Computed values

formula  space group  system  functional  remark  low-frequency dielectric constant  measured
TiAg2Cl6  R-3  -  GGA-PBEsol  -  21.5  -
AuKCsP  Ama2  -  GGA-PBEsol  doubtful  15.4  -
TaMg4PN6  Cm  -  GGA-PBEsol  -  9.6  -
Be2AsN3  Cmc21  -  GGA-PBEsol  -  9.5  -
GaAl3BP5  R3m  -  r²SCAN  doubtful  10.3  -
InGa3S4Te2  Cm  -  r²SCAN  -  8.5  -
SrCaO2  I41/amd  -  r2SCAN+D3(BJ)  -  18.9  -
zinc-blende magnesium telluride  -  uniaxially strained by +2% along [001]  PBEsol+D3(BJ)-ATM  -  7.8  unstrained MgTe (β, wurtzite, P63mc): static permittivity = 6.1
Y2GeO5 (yttrium oxyorthogermanate)  Cmc21  biaxially strained by +2% in the (001) plane  r²SCAN  -  14.5  -
ZnIn2TiO6  R3  -  r2SCAN+D3(BJ)  -  19.4  -
BiRbSeTe  R3m  -  GGA-PBEsol  doubtful  29.1  -
Lu2Ge2O7 (lutetium pyrogermanate)  C2/m  -  r²SCAN  -  13.5  -